According to DFT-r2SCAN, a periodically ordered alloy containing 1 Cr_Ru per 16 Ru lattice sites in Ru (space group P6$_3$/mmc, hexagonal) (P$\bar{6}$m2 Ru$_{15}$Cr cell, zero net charge, [0001] tensile loading, transverse and shear stresses relaxed) has a transverse strain along [2$\bar{1}$$\bar{1}$0] at 1% tensile strain of -0.2 %, a transverse strain along [2$\bar{1}$$\bar{1}$0] at 2.5% tensile strain of -0.5 %, a transverse strain along [2$\bar{1}$$\bar{1}$0] at 5% tensile strain of -0.9 %, a transverse strain along [2$\bar{1}$$\bar{1}$0] at 7.5% tensile strain of -1.2 %, a transverse strain along [2$\bar{1}$$\bar{1}$0] at 10% tensile strain of -1.6 % and a transverse strain along [2$\bar{1}$$\bar{1}$0] at 12.5% tensile strain of -2.0 %.
According to DFT-r2SCAN, TaN (space group P$\bar{6}$2m, hexagonal) (ε phase, uniaxial tension along [2$\bar{1}$$\bar{1}$0], other stresses relaxed) has a transverse strain ε$_⊥$ orthogonal to [0001] and the load under an applied tensile strain of 1% of -0.3 %, a transverse strain ε$_⊥$ orthogonal to [0001] and the load under an applied tensile strain of 2.5% of -0.8 %, a transverse strain ε$_⊥$ orthogonal to [0001] and the load under an applied tensile strain of 5% of -1.5 %, a transverse strain ε$_⊥$ orthogonal to [0001] and the load under an applied tensile strain of 7.5% of -2.3 %, a transverse strain ε$_⊥$ orthogonal to [0001] and the load under an applied tensile strain of 10% of -2.9 % and a transverse strain ε$_⊥$ orthogonal to [0001] and the load under an applied tensile strain of 12.5% of -3.6 %.